Calculated properties

When Hf5S8 (R-3m, #166) is calculated with r²SCAN, the optical dielectric constant (real part, 633 nm) is -0.76 and the imaginary relative permittivity (2nk) at 633 nm is 3.6.
When Zr6Rh2N (C2/m, #12) is calculated with r²SCAN, the optical dielectric constant (real part, 633 nm) is -3.1 and the imaginary relative permittivity (2nk) at 633 nm is 23.
We ran r²SCAN on BaPdIn3 (I4mm, #107) and found that its optical dielectric constant (real part, 633 nm) is -11 and its imaginary relative permittivity (2nk) at 633 nm is 12.
We ran r²SCAN on La3PdSn3Ge2 (P-62m) and found that its optical dielectric constant (real part, 633 nm) is -2.2 and its imaginary relative permittivity (2nk) at 633 nm is 23.
We ran r²SCAN on LaMg2Cu (Cmcm, #63) and found that its optical dielectric constant (real part, 633 nm) is -13 and its imaginary relative permittivity (2nk) at 633 nm is 24.
We ran r²SCAN on Hf3NiPt2GaAl2 (Amm2) and found that its optical dielectric constant (real part, 633 nm) is 6.5 and its imaginary relative permittivity (2nk) at 633 nm is 27.
When AgIn5Ga4 (P4/mmm) is calculated with r²SCAN, the optical dielectric constant (real part, 633 nm) is -46 and the imaginary relative permittivity (2nk) at 633 nm is 19.
When YHg (Pm-3m) is calculated with r²SCAN, the optical dielectric constant (real part, 633 nm) is 2.9 and the imaginary relative permittivity (2nk) at 633 nm is 17.
When HfZrIr4Zn2 (P4/mmm) is calculated with r²SCAN, the optical dielectric constant (real part, 633 nm) is -8.1 and the imaginary relative permittivity (2nk) at 633 nm is 25.
When La4NiIr3 (Pmm2, #25) is calculated with r²SCAN, the optical dielectric constant (real part, 633 nm) is 3.1 and the imaginary relative permittivity (2nk) at 633 nm is 29.
We ran r²SCAN on Ba2Rh2Ir3B4 (Fmmm, #69) and found that its optical dielectric constant (real part, 633 nm) is 3.1 and its imaginary relative permittivity (2nk) at 633 nm is 16.
We ran r²SCAN on Ca3Ga4Al7 (C2/m, #12) and found that its optical dielectric constant (real part, 633 nm) is -1.4 and its imaginary relative permittivity (2nk) at 633 nm is 31.
When Ca3Rh (Cmcm) is calculated with r2SCAN+rVV10, the optical dielectric constant (real part, 633 nm) is -5.2 and the imaginary relative permittivity (2nk) at 633 nm is 12.
When V2W3Cr2 (R-3m, #166) is calculated with r²SCAN, the optical dielectric constant (real part, 633 nm) is 3.2 and the imaginary relative permittivity (2nk) at 633 nm is 29.
We ran r2SCAN+rVV10 on Sc5SbTe4 (Immm) and found that its optical dielectric constant (real part, 633 nm) is 3.3 and its imaginary relative permittivity (2nk) at 633 nm is 5.3.
When Zr6ZnSn (Pm-3, #200) is calculated with r²SCAN, the optical dielectric constant (real part, 633 nm) is -10 and the imaginary relative permittivity (2nk) at 633 nm is 24.